| formula | space group | method | remark | alloy formation enthalpy from the P21/m parent compounds Sr₄SbAsBr₂ and Sr₄BiSbBr₂ [meV per atom] |
|---|---|---|---|---|
| monoclinic BiSr₈Sb₂AsBr₄ | Pm, No. 6 | r2SCAN+D4 | doubtful: it includes the strain energy of another functional's geometry | 0.907 |